Formula	Theory	Interface energy [J/m²]
interface between HfSi2 and Si(100), with interfacial Au	r²SCAN	1.01
interface between TaNi2Ga and diamond(100)	r²SCAN	4.37
PdSi on Si(110), with segregated F	r²SCAN	-0.07
interface between V and H-terminated diamond(100)	r²SCAN	2.73
interface between Ti3SiC2 and AlGaN2(0001)	r²SCAN	-1.27
interface between Sc3RuC4 and diamond(110)	r²SCAN	2.83
interface between Ag3In and Ge(111)	r²SCAN	0.59
interface between NbB2 and GaN(10-10)	r²SCAN	1.57
V on BAs(110)	r²SCAN	0.74
interface between LuSi and Si(100), with interfacial Se	r²SCAN	0.84
interface between YIn and H-terminated diamond(100)	r²SCAN	1.11
WC on AlN(10-10)	r²SCAN	3.75